First-principles data

compound, space group, system, functional, result
2H-MoSe2, P6_3/mmc, "neutral selenium vacancy (VSe), 24-atom cell, Mo-rich", PBE+D3(BJ), formation enthalpy 2.14 eV
TiWO5(100) surface, Pmn2_1, 7.6 Å film, MACE-MPA-0 (machine-learned potential), E_surf 0.48 J m⁻²